Calculated properties

| Compound | Space group | Case | Functional | Remark | Result |
|---|---|---|---|---|---|
| monoclinic CuAlTeS | Cc, #9 | - | r²SCAN | - | rms displacement at 298 K (Cu, a) 0.123 Å; rms displacement at 298 K (Cu, b) 0.125 Å; rms displacement at 298 K (Cu, c) 0.121 Å; rms displacement at 298 K (Al, a) 0.096 Å; rms displacement at 298 K (Al, b) 0.098 Å; rms displacement at 298 K (Al, c) 0.093 Å |
| tetragonal bismuth iron oxide (BiFeO4) | I4_1md, #109 | - | r²SCAN+U | - | mean on site force constant (Bi) 430 N/m; mean on site force constant (Fe) 201 N/m; mean on site force constant (O) 185 N/m |
| MoO2Br2 | Cc | holes | r²SCAN + SOC | The undoped crystal's own electrons and holes change the coefficient by 10 μV/K or more up to 10¹⁸ per cm³ at 900 K, and the second set's often at heavier doping and lower temperature too. Those values hang on the gap, and on giving electrons and holes the same relaxation time. r2SCAN usually makes a gap too narrow. HSE06 gives these bands a gap of 1.98 eV | Seebeck coefficient at 300 K (doping 1e+18 per cm³) 589 μV/K; Seebeck coefficient at 300 K (doping 1e+19 per cm³) 393 μV/K; Seebeck coefficient at 300 K (doping 1e+20 per cm³) 213 μV/K; Seebeck coefficient at 300 K (doping 1e+21 per cm³) 91 μV/K |
| hexagonal Ba2Ag2AsP | P-6m2, #187 | valence-band holes | HSE06 + SOC | - | Seebeck coefficient at 600 K (doping 1e+18 per cm³) 453 μV/K; Seebeck coefficient at 600 K (doping 1e+19 per cm³) 266 μV/K; Seebeck coefficient at 600 K (doping 1e+20 per cm³) 117 μV/K |